Q: What does rSCAN give for Pd substituting for Ni in MoNiSi [F-43m] (1 in 8)?
A: The N(E) within ~0.4 eV of E$_{F}$ is 0.810 states/eV per atom, the DOS spin polarization near E$_{F}$ is 11.60 %, the total spin magnetic moment of the cell is 4.36 Bohr magnetons and the highest spin moment of any atom is 0.488 Bohr magnetons.

Q: What does SCAN give for P$_{As}$ (site 2 of 2) in As$_{3}$Sn$_{4}$ [#166] (16.7% P)?
A: The N(E) within ~0.4 eV of E$_{F}$ is 0.299 states/eV per atom.

Task: estimate the r²SCAN result for PtSi$_{2}$Zr [#31].
Answer: N(E) within ~0.4 eV of E$_{F}$ 0.319 states/eV per atom

Q: What does LDA give for neutral V$_{Ga}$ in AgGa$_{2}$ [#123] (24-atom cell)?
A: The N(E) within ~0.4 eV of E$_{F}$ is 0.356 states/eV per atom.

Q: What does r²SCAN give for Si$_{Ga}$ (site 2 of 2) in As$_{3}$B$_{2}$Ga [#156] (25% Si)?
A: The N(E) within ~0.4 eV of E$_{F}$ is 0.168 states/eV per atom.

Task: estimate the GGA-PBEsol result for neutral V$_{Al}$ in Al$_{12}$Mo [#204] (26-atom cell).
Answer: N(E) within ~0.4 eV of E$_{F}$ 0.421 states/eV per atom

Q: What does r²SCAN give for FeB-type TiSi [Pnma]?
A: The N(E) within ~0.4 eV of E$_{F}$ is 0.380 states/eV per atom.

Q: What does revTPSS give for CGe$_{3}$ [#186]?
A: The N(E) within ~0.4 eV of E$_{F}$ is 0.155 states/eV per atom.